Computed values

DD-PBE0 on HSE06 geometries predicts that a substitutional osmium impurity at the hafnium site in monoclinic hafnium dioxide (No. 14) (charge +3, spin 1/2, about C1 symmetry, nucleus: O with 1 Os at 1.94 Å and 3 Hf at 2.27 to 2.43 Å, 1.94 Å from the atom with the most spin) has an isotropic hyperfine interaction with the oxygen-17 nucleus of -5.70 MHz, an axial component of the ¹⁷O hyperfine tensor, (A∥ − A$_{iso}$)/2 of -15.7 MHz, a ¹⁷O quadrupole coupling constant of -6.75 MHz and a local spin population from Voronoi analysis of 0.079 electrons. DD-PBE0 on HSE06 geometries predicts that a substitutional mercury impurity at the aluminum site in alpha-aluminium oxide (charge 0, spin 1/2, about C1 symmetry, nucleus: O with 3 Al at 1.80 to 1.92 Å and 1 Hg at 2.09 Å, 2.83 Å from the atom with the most spin) has an isotropic hyperfine interaction with the oxygen-17 nucleus of -2.61 MHz, an axial component of the ¹⁷O hyperfine tensor, (A∥ − A$_{iso}$)/2 of -7.02 MHz, a ¹⁷O quadrupole coupling constant of 2.50 MHz and a local spin population from Voronoi analysis of 0.034 electrons.